{"formula": "MnCr2O4", "sg": "Fd-3m", "case": "temperature: 300, grain: 20", "xc": "HSE06", "HSE06-BTE ratio of four-phonon to total scattering for heat-conducting modes at room temperature [%]": 3.5, "phonon mean free path at 50% cumulative lattice thermal conductivity at room temperature (BTE, HSE06) [nm]": 156.3}
{"formula": "CsDySb2Te5", "sg": "Pnma", "xc": "HSE06", "remark": "4f levels left out", "calculated VBM–CBM gap [eV]": 1.30}
{"formula": "HoYO2(O2)", "sg": "Cm", "case": "temperature: 300, mass of: Ho, mass: 88.9", "xc": "Boltzmann equation in r2SCAN, with Ho's mass set to 88.9", "coherence fraction κC/(κP + κC) at room temperature from r2SCAN BTE calculations with one element's mass modified [%]": 1.13, "four-phonon scattering fraction for heat-carrying modes at room temperature from the Boltzmann transport equation with r2SCAN and an altered atomic mass for one element [%]": 3.7, "mean free path above which phonons carry half of the heat at room temperature (Boltzmann transport equation, r²SCAN, altered mass for one element) [nm]": 40.6, "r2SCAN phonon thermal conductivity in the a direction at room temperature from Boltzmann transport theory with one element's mass artificially altered [W/m·K]": 18.47, "b-axis lattice thermal conductivity at room temperature (BTE, r2SCAN) with the atomic mass of one element changed [W/m·K]": 18.35, "phonon thermal conductivity in the c direction at room temperature from the BTE with r2SCAN force constants and one element assigned a different mass [W/m·K]": 15.77}
{"formula": "TiTaO4", "sg": "I4_1md", "case": "double counting: following, bands: r2scan, kelvin: 600, wavelength: 633", "xc": "r2SCAN+DMFT at 600 K with no U on the anions, paramagnetic, at long wavelengths", "DMFT refractive index n in the long-wavelength limit": 2.40}